compound; space group; case; functional; hole mass (harmonic mean over directions) [m_e]
Ga3Al3As2Sb4; No. 8; -2.4% equibiaxial strain in (100); MS2; 0.202
CdZnSe2; P-4m2; -; AM05; 0.194